Computed values

Q: What does r²SCAN+rVV10 give for the reaction Mo(cht)(CO)3 → C10H7MoO3* + H* (by C-H scission, on the surface's metal atoms; Mo(cht)(CO)3 = tricarbonyl(cycloheptatriene)molybdenum) at a full inhibitor layer of ethanol (bound by EtOH → C2H5O* + ½ H2; 6.7 per nm²), less one molecule per cell, on bare TiN(100) surface (1.78 nm² cell)?
A: The Bader net atomic charge of the reacting Ti at the saddle point is 1.90 e, the Bader net atomic charge of the reacting C at the saddle point is -0.01 e and the Bader net atomic charge of the reacting H at the saddle point is -0.37 e.